With r2SCAN, we obtain for LaYAgZn (110) (P4mm, #99) (7.7 Å thick) (remark: doubtful) an electronic density of states near the Fermi level (within about 0.2 eV) of 0.856 states/eV per atom.

With r2SCAN, we obtain for the (100) surface of SrIr2Si2 (I4/mmm) (4.1 Å film) an electronic density of states near the Fermi level (within about 0.2 eV) of 0.567 states/eV per atom.

With PBEsol, we obtain for wurtzite MnTe (remark: not the ground state; doubtful) an electronic density of states near the Fermi level (within about 0.2 eV) of 0.562 states/eV per atom.

Calculations on the (110) surface of HfTi3Cu2 (P4mm) (6.3 Å film) with r2SCAN+SOC yield an electronic density of states near the Fermi level (within about 0.2 eV) of 1.395 states/eV per atom.

With r2SCAN, we obtain for Ba2PdGe (R3m, #160) an electronic density of states near the Fermi level (within about 0.2 eV) of 0.525 states/eV per atom and a ⟨v_F⟩ of 3.432 10⁵ m/s.

With r2SCAN, we obtain for the (100) surface of HfRh2Al5 (I4/mmm) (8.1 Å film) an electronic density of states near the Fermi level (within about 0.2 eV) of 0.547 states/eV per atom.

With OFR2, we obtain for ZrCoGe (P4/nmm) an electronic density of states near the Fermi level (within about 0.2 eV) of 0.818 states/eV per atom.

Calculations on a thin (101)-oriented layer of Th2Ge (thickness of about 12 Å, with substitution of the outermost Ge by Zn) with r2SCAN yield an electronic density of states near the Fermi level (within about 0.2 eV) of 1.075 states/eV per atom.

With TM, we obtain for ScZrRh2 (Fm-3m) an electronic density of states near the Fermi level (within about 0.2 eV) of 0.800 states/eV per atom and a ⟨v_F⟩ of 4.073 10⁵ m/s.

With r2SCAN, we obtain for FePd6Zn5 (100) (C2/m, #12) (6.5 Å thick) an electronic density of states near the Fermi level (within about 0.2 eV) of 0.419 states/eV per atom, a spin polarization near E_F of -25.85 % and a largest on-site spin moment of 3.393 Bohr magnetons.

Calculations on MgScAu2Si2 (P-6m2, #187) with PBEsol yield an electronic density of states near the Fermi level (within about 0.2 eV) of 0.316 states/eV per atom, a VRH shear modulus G of 57.37 GPa, an E_VRH of 147.3 GPa, an elastic stiffness constant C11 of 222.1 GPa, an elastic stiffness constant C12 of 97.56 GPa and an elastic stiffness constant C13 of 67.78 GPa.

With AM05, we obtain for Pt4AuCu (110) (P4/mmm, #123) (5.9 Å thick) an electronic density of states near the Fermi level (within about 0.2 eV) of 1.224 states/eV per atom.

With PBEsol, we obtain for NbNiCuAl (110) (F-43m, #216) (10.6 Å thick) an electronic density of states near the Fermi level (within about 0.2 eV) of 0.519 states/eV per atom.

Calculations on NiWP2 (10-10) (P63/mmc, #194) (11.5 Å thick) with HSE06 yield an electronic density of states near the Fermi level (within about 0.2 eV) of 0.344 states/eV per atom.

With r2SCAN+rVV10, we obtain for VMo (110) (Pm-3m, #221) (10.7 Å thick) an electronic density of states near the Fermi level (within about 0.2 eV) of 0.865 states/eV per atom.

With PBEsol, we obtain for Sc2Hf2Zr (R-3m, #166) an electronic density of states near the Fermi level (within about 0.2 eV) of 1.481 states/eV per atom.

With r2SCAN+SOC, we obtain for BaIrIn2 (001) (Cmcm, #63) (4.0 Å thick) an electronic density of states near the Fermi level (within about 0.2 eV) of 0.879 states/eV per atom.

Calculations on Ba4InO (001) (I41/a, #88) (9.0 Å thick) with PBEsol yield an electronic density of states near the Fermi level (within about 0.2 eV) of 1.225 states/eV per atom.

With r2SCAN, we obtain for Ta4Pd (010) (Fmmm, #69) (6.7 Å thick) an electronic density of states near the Fermi level (within about 0.2 eV) of 0.879 states/eV per atom.

Calculations on Rh5Pt (P4/mmm, #123) with PBEsol yield an electronic density of states near the Fermi level (within about 0.2 eV) of 1.403 states/eV per atom.

Calculations on the (10-10) surface of Ca2Pd3Sb (P63/mmc) (9.7 Å film) with r2SCAN+SOC (remark: doubtful) yield an electronic density of states near the Fermi level (within about 0.2 eV) of 0.490 states/eV per atom.

Calculations on Co2PdNi2 (10-11) (R-3m, #166) (6.6 Å thick) with r2SCAN yield an electronic density of states near the Fermi level (within about 0.2 eV) of 1.049 states/eV per atom, a spin polarization near E_F of -72.12 % and a largest on-site spin moment of 2.069 Bohr magnetons.

Calculations on Ti6CoCu (100) (I4/mmm, #139) (8.4 Å thick) with r2SCAN yield an electronic density of states near the Fermi level (within about 0.2 eV) of 1.192 states/eV per atom.

Calculations on Y3Pd2Zn (10-10) (P-3m1, #164) (8.5 Å thick) with r2SCAN yield an electronic density of states near the Fermi level (within about 0.2 eV) of 0.647 states/eV per atom.

With LDA, we obtain for BaAgGa3 (100) (I4mm, #107) (4.5 Å thick) (remark: doubtful) an electronic density of states near the Fermi level (within about 0.2 eV) of 0.665 states/eV per atom.

With SOGGA, we obtain for Nb4Ni (010) (Fmmm, #69) (6.4 Å thick) an electronic density of states near the Fermi level (within about 0.2 eV) of 1.219 states/eV per atom.

With r2SCAN+D3(BJ), we obtain for CaIn2Ir4Ge4 (001) (I-42m, #121) (13.1 Å thick) an electronic density of states near the Fermi level (within about 0.2 eV) of 0.405 states/eV per atom.

Calculations on HfTiBi (100) (Pnma, #62) (10.9 Å thick) with r2SCAN yield an electronic density of states near the Fermi level (within about 0.2 eV) of 0.843 states/eV per atom.

With r2SCAN, we obtain for MgYSc4 (110) (P4/mmm, #123) (9.4 Å thick) an electronic density of states near the Fermi level (within about 0.2 eV) of 1.768 states/eV per atom.

Calculations on Fe3Si (0001) (P63/mmc, #194) (6.1 Å thick) with v2-sregTM yield an electronic density of states near the Fermi level (within about 0.2 eV) of 0.834 states/eV per atom, a spin polarization near E_F of -26.31 % and a largest on-site spin moment of 2.227 Bohr magnetons.

Calculations on Co2AuCuSn4 (11-20) (P-3m1, #164) (10.1 Å thick) with r2SCAN yield an electronic density of states near the Fermi level (within about 0.2 eV) of 0.656 states/eV per atom.

With PBEsol+SOC, we obtain for the (10-10) surface of TiNbFe4 (P-3m1) (4.0 Å film) (remark: doubtful) an electronic density of states near the Fermi level (within about 0.2 eV) of 1.407 states/eV per atom, a largest on-site spin moment of 2.326 Bohr magnetons and a maximum absolute site-resolved orbital moment m_orb of 0.082 Bohr magnetons.